Within WC, the (11-20) facet of MnZnO2 [P-6m2, #187] (5.3 Å thin film) (remark: not the ground state) is found to have a total magnetic moment per atom of 1.22 μB/atom.
A neutral aluminum vacancy (site 5 of 5) in Al5PAs4 [R3m, #160] (30-atom supercell, elemental reference states) was studied in MACE-MPA-0+D3(BJ) (machine-learned potential), where its defect formation enthalpy ΔH_f equals 3.75 eV.
The (100) facet of Fe2Co5 [C2/m, #12] (7.9 Å thin film) was studied in LDA, where its N(E) within ~0.2 eV of E_F equals 1.325 states/eV per atom, its spin polarisation of the electronic states near the Fermi level equals -71.27 % and its maximum site-projected spin moment equals 2.951 Bohr magnetons.
Within PBEsol, the (010) facet of NbMo [Cmmm, #65] (11.5 Å thin film) (remark: doubtful) is found to have a N(E) within ~0.2 eV of E_F of 0.862 states/eV per atom.